Simulation summary

formula & system & method & remark & result \\
\hline
Si(100)-(2×1) with two F atoms per dimer, one at each end & O atom (in O2Ru; bonded to Ru, and to Si of the surface) of reacted RuO4 (split into O2Ru (on Si) and 2 × O (on Si)), adsorbate coverage of 0.85 per nm² & r2SCAN ΔSCF on r2SCAN+rVV10 geometries & not checked against measurements; other products may be lower & initial-state part of the O 1s shift (relative to O bonded to Ru in gaseous RuO4) 0.32 eV \\
OH-terminated α-cristobalite SiO2(101) bearing 4.9 single Si–OH groups per square nanometer & surface O atom (bonded to Si, and to Sb of the adsorbate; 0.4 Å below the adsorbate-free surface's top heavy atom) beside the adsorbed product of the step O-SbBr2* + H2O → O-SbBr(OH)* + HBr (earlier: SbBr3 binds at O-H and loses Br as HBr), adsorbate coverage of 0.61 per nm² & r2SCAN ΔSCF on r2SCAN+rVV10 geometries & its lab check passed, but had no case like this; the product may have lower forms & initial-state part of the O 1s shift (relative to the substrate's own line) 0.13 eV \\
SiO2 on 4H-SiC(11-20) & O atom (bonded to 3 Si at 1.71 to 1.87 Å; 2.3 Å from the defect's centre; 0.5 Å into the 4H-SiC from the interface) at a Si vacancy (charge +1; spin moment 1 μB; 2.2 Å into the 4H-SiC from the interface) in a stack & PBEsol ΔSCF on HSE06 geometries & atoms' shifts narrowly missed their lab check; one small model of the interface; includes a wider rearrangement of the stack; atoms move off their sites & initial-state part of the O 1s shift (relative to the same atom without the defect) 2.25 eV; final-state (screening) part of the O 1s shift (relative to the same atom without the defect) -0.39 eV \\
Si4O5N2/Si(001) interface & O atom (bonded to 2 Si at 1.61 to 1.64 Å with an angle of 147°; 2.4 Å from the defect's centre; 0.6 Å into the amorphous Si4O5N2 from the interface) at a regular Si-Si bond with added F (charge 0; spin moment 1 μB; 0.9 Å into the Si from the interface) in a stack & PBEsol ΔSCF on HSE06 geometries & atoms' shifts narrowly missed their lab check; one small model of the interface; a bond of the stack has broken & initial-state part of the O 1s shift (relative to the same atom without the defect) -0.16 eV; final-state (screening) part of the O 1s shift (relative to the same atom without the defect) 0.13 eV \\
pristine (001) facet of m-HfO2 & O atom (bonded to C, and to Hf of the surface) of intact adsorbed CoCp(CO)2, adsorbate coverage of 0.95 per nm² & r2SCAN ΔSCF on r2SCAN+rVV10 geometries & its lab check passed, but had no case like this; the surface is metastable, as it has a lower form; a bond of the surface opens & initial-state part of the O 1s shift (relative to the substrate's own line) 0.58 eV \\
tetragonal GeO2 & Os_Ge, charge +2, atom: O with 2 Ge at 1.90 to 1.97 Å and 1 Os at 1.92 Å, 1.9 Å from the defect & r2SCAN ΔSCF & such values missed their lab check & initial-state part of the O 1s shift (relative to the perfect crystal) 1.66 eV \\
La2O3(0001) (hexagonal, hydroxylated, 10.0 OH/nm²) & O atom (bonded to H and C; donating an H bond to O) of intact adsorbed acetic acid, adsorbate coverage of 0.83 per nm² & r2SCAN ΔSCF on r2SCAN+rVV10 geometries & not checked against measurements; one of several forms of this termination; the surface is metastable, as it has a lower form; at best metastable, as a reacted form is lower; a bond of the surface opens & initial-state part of the O 1s shift (relative to O bonded to H and C in gaseous AcOH) -2.81 eV \\
HfO2/In-terminated InAs(001) & O atom (bonded to 1 Si at 1.68 Å and 2 Hf at 2.15 to 2.40 Å; bonded to the added Si; 1.3 Å into the amorphous HfO2 from the interface) at an In dangling bond (backed by two As and one O) with Si in place of the In (charge +1; spin moment 1 μB; 0.1 Å into the InAs from the interface) in a stack & PBEsol ΔSCF on HSE06 geometries & atoms' shifts narrowly missed their lab check; one small model of the interface & initial-state part of the O 1s shift (relative to the mean line inside the amorphous HfO2 without the defect) 0.85 eV; final-state (screening) part of the O 1s shift (relative to the mean line inside the amorphous HfO2 without the defect) -0.27 eV \\
bare β-Si3N4(0001) & O atom (in CO; bonded to C) of reacted Mo(CO)6 (split into C5MoO5 (on N and Si) and CO (on N and Si)), coverage 0.67 per nm² & r2SCAN ΔSCF on r2SCAN+rVV10 geometries & not checked against measurements; the surface is metastable, as it has a lower form; other products may be lower & initial-state part of the O 1s shift (relative to O bonded to C in gaseous hexacarbonylmolybdenum) -2.03 eV \\
amorphous Al2O3 layer on a bixbyite-structured In2O3(001) substrate & O atom (bonded to 1 W at 1.77 Å and 1 In at 2.19 Å with an angle of 147°; bonded to the added W; 0.6 Å into the bixbyite In2O3 from the interface) at W on In's site with added H (charge +3; spin moment 1 μB; at the interface) in a stack & PBEsol ΔSCF on HSE06 geometries & atoms' shifts narrowly missed their lab check; one small model of the interface; includes a wider rearrangement of the stack & initial-state part of the O 1s shift (relative to the mean line inside the bixbyite In2O3 without the defect) 1.92 eV; final-state (screening) part of the O 1s shift (relative to the mean line inside the bixbyite In2O3 without the defect) -0.02 eV \\
pristine (-111) facet of m-ZrO2 & surface O atom (bonded to 2 Zr, and to C of the adsorbate; 0.1 Å above the adsorbate-free surface's top heavy atom) beside intact adsorbed CoCp(CO)2, adsorbate coverage of 0.75 per nm² & r2SCAN ΔSCF on r2SCAN+rVV10 geometries & its lab check passed, but had no case like this & initial-state part of the O 1s shift (relative to the substrate's own line) 0.71 eV \\
clean bixbyite Y2O3(111) surface & O atom (bonded to Mo, and to Y of the surface) of intact adsorbed MoO2Cl2, adsorbate coverage of 0.52 per nm² & r2SCAN ΔSCF on r2SCAN+rVV10 geometries & its lab check passed, but had no case like this; partly dissociated, with a bond stretched by over 18%; at best metastable, as a reacted form is lower & initial-state part of the O 1s shift (relative to the substrate's own line) 2.29 eV \\
pristine rhodium (111) substrate & O atom (in C3NiO3; bonded to C; O-C 1.14 Å) of the adsorbed product of the step Ni(CO)4 → Ni(CO)3* + CO*, adsorbate coverage of 1.01 per nm² & r2SCAN ΔSCF on r2SCAN+rVV10 geometries & not checked against measurements; the product may have lower forms & initial-state part of the O 1s shift (relative to O bonded to C in gaseous Ni(CO)4, after adding the adsorbate-free surface's work function) -0.17 eV \\
zinc-blende ZnS(110), with one H2S for each top Zn, a third of them split into SH and H & O atom (bonded to Mo; accepting an H bond from S; one of 2 alike) of intact adsorbed MoO2Cl2, coverage 0.82 per nm² & r2SCAN ΔSCF on r2SCAN+rVV10 geometries & not checked against measurements; the surface is metastable, as it has a lower form & initial-state part of the O 1s shift (relative to O bonded to Mo in gaseous MoO2Cl2) -0.88 eV \\
HfO2/Si(001) interface & O atom (bonded to 2 Si at 1.66 to 1.67 Å with an angle of 142°; 1.7 Å from the defect's centre; 0.1 Å into the amorphous HfO2 from the interface) at a Si dangling bond (backed by two Si and one O) (charge 0; spin moment 1 μB; 0.5 Å into the Si from the interface) in a stack & PBEsol ΔSCF on HSE06 geometries & atoms' shifts narrowly missed their lab check; one small model of the interface & initial-state part of the O 1s shift (relative to the mean line inside the amorphous HfO2 without the defect) 0.87 eV; final-state (screening) part of the O 1s shift (relative to the mean line inside the amorphous HfO2 without the defect) -0.07 eV \\
SiO2/strained-Si0.75Ge0.25(001) (in-plane lattice constant of Si) & O atom (bonded to 2 Si at 1.59 to 1.70 Å with an angle of 163°; 2.4 Å from the defect's centre; 0.4 Å into the Si0.75Ge0.25 from the interface) at a Ge vacancy (charge -1; spin moment 1 μB; 2.1 Å into the Si0.75Ge0.25 from the interface) in a stack & PBEsol ΔSCF on HSE06 geometries & atoms' shifts narrowly missed their lab check; one small model of the interface; the alloy is an ordered stand-in & initial-state part of the O 1s shift (relative to the same atom without the defect) -0.85 eV; final-state (screening) part of the O 1s shift (relative to the same atom without the defect) -0.22 eV \\
hydroxylated wurtzite ZnO(0001), with 5.6 bridging OH per nm² & O atom (bonded to O and 2 Zn of the surface) of adsorbed atomic O, coverage 0.92 per nm² & r2SCAN ΔSCF on r2SCAN+rVV10 geometries & not checked against measurements; the slab has an unscreened polarization field; a bond of the surface opens & initial-state part of the O 1s shift (relative to O bonded to 2 H in gaseous H2O) -1.21 eV \\
clean TiN(100) & O atom (bonded to C and Si) of intact adsorbed Si(OEt)4, adsorbate coverage of 0.86 per nm² & r2SCAN ΔSCF on r2SCAN+rVV10 geometries & not checked against measurements & initial-state part of the O 1s shift (relative to O bonded to C and Si in gaseous Si(OEt)4, after adding the adsorbate-free surface's work function) -0.10 eV \\
dimerized Ge(100) (2×1) fully covered by OH/H pairs, one per dimer, with the OH groups in line along one side of the row & O atom (in O2; bonded to O, and to Ge of the surface; one of 2 alike) of reacted O2 (inserted into a surface Ge-Ge bond), adsorbate coverage of 0.78 per nm² & r2SCAN ΔSCF on r2SCAN+rVV10 geometries & not checked against measurements; other products may be lower & initial-state part of the O 1s shift (relative to O bonded to 2 H in gaseous H2O) 1.18 eV \\
slab of GaN with SiO2-covered polar faces & O atom (bonded to 1 Si at 1.59 Å and 1 Ga at 1.80 Å with an angle of 126°; 4.1 Å from the defect's centre; 0.9 Å into the amorphous SiO2 from the interface at the Ga face (0001) of GaN) at an N vacancy with added O (charge 0; spin moment 1 μB; 1.4 Å into the GaN from the interface at the Ga face (0001) of GaN) in a stack & PBEsol ΔSCF on HSE06 geometries & atoms' shifts narrowly missed their lab check; one small model of the interface & initial-state part of the O 1s shift (relative to the mean line inside the amorphous SiO2 without the defect) -0.52 eV; final-state (screening) part of the O 1s shift (relative to the mean line inside the amorphous SiO2 without the defect) -1.05 eV \\